{"compound": "Ti(CH3NCH2)(N(CH3)2)3 adsorbed on Si-terminated TiSi(210) (axes b < c < a)", "method": "rev-vdW-DF2", "sum of net atomic Bader charges over the adsorbate [e]": -0.91, "ΔΦ (after minus before adsorption) at one adsorbate per 1.95 nm² [eV]": -0.86, "top harmonic vibrational frequency of the adsorbed species [cm-1]": 3054}
{"compound": "bare Ru(0001)", "system": "reaction HfCl4 → HfCl3* + Cl* at a full inhibitor layer of bis(dimethylamino)dimethylsilane (bound by SiMe2(NMe2)2 → SiC6H17N2* + ½ H2; 1.9 per nm²), less one molecule per cell,, 1.57 nm² cell", "method": "r2SCAN+rVV10", "remark": "not checked against measurements", "TS energy relative to separated reactants [eV]": -2.94, "Ea from the adsorbed state [eV]": 0.23, "transition-state energy difference between the inhibited and uninhibited surfaces (inhibited − uninhibited, each at its best site) [eV]": -0.12, "ΔE_rxn (separated reactants → adsorbed products) [eV]": -2.93}
{"compound": "cubic gold (Au)", "space_group": "Fm-3m", "system": "free-standing (110) nanofilm (thickness 0.44 nm), 3-layer slab at 300 K, current in the [001] direction", "method": "RPBE on rescaled r2SCAN geometries", "remark": "not checked against measurements", "ballistic electrical conductance per unit transverse length [G₀/nm]": 4.94, "ballistic conductance normalised to cross-sectional area [×10¹⁵ S/m²]": 0.860, "conductance per unit cross section relative to bulk in the ballistic limit": 1.03, "conductivity relative to bulk at the same constant relaxation time": 0.803}
{"compound": "pair of neutral P and Pb atoms in vacuum", "system": "interaction energy as a fraction of the bare internuclear repulsion, lowest state identified", "method": "scalar-relativistic r2SCAN", "remark": "not checked against measurements", "screening function at an interatomic distance of 0.3 Å": 0.124, "screening function at an interatomic distance of 0.35 Å": 0.0975, "screening function at an interatomic distance of 0.4 Å": 0.0778, "screening function at an interatomic distance of 0.45 Å": 0.0624, "screening function at an interatomic distance of 0.5 Å": 0.0506, "screening function at an interatomic distance of 0.6 Å": 0.0345}
{"compound": "SiO2", "space_group": "P3121", "system": "α-quartz structure, in shear on (0001) along [-12-10], other stresses relaxed", "method": "r²SCAN", "remark": "the indices depend on the axes' setting, which may be turned 180° about c from the usual one; past the peak, where the crystal may have given way; past the first instability in r2SCAN", "relative volume change at 14.9% shear strain [%]": 0.9}
{"compound": "the gas-phase dissociative electron attachment e⁻ + HCNH → NH + CH⁻", "system": "parent molecule: iminomethyl radical", "method": "PBE0-D3(BJ)//ωB97X-D3(BJ)", "remark": "not checked against measurements", "thermodynamic threshold energy at 0 K [eV]": 5.72}
{"compound": "Ta2O5 in non-crystalline form", "system": "reaction Ta-O + H2O → Ta-OH + H-O of one molecule with one Ta-O bond, one site picked for a low-lying product, d(Ta–O) = 1.92 Å, ∠Ta–O–Ta = 143°, attacked Ta bound to 6 O, leaving O to 2 Ta", "method": "r2SCAN+rVV10", "remark": "not checked against measurements; a learned potential made the glass; other bonds change too; the search is unsure in glasses with a metal", "ΔE(free molecule + empty glass → pre-reaction complex) [eV]": -0.95}
{"compound": "dissociative electron capture by gaseous WOCl to give WO⁻ and atomic chlorine", "method": "ωB97M-V//ωB97X-D3(BJ)", "remark": "not checked against measurements", "thermodynamic threshold energy at 0 K [eV]": 3.44}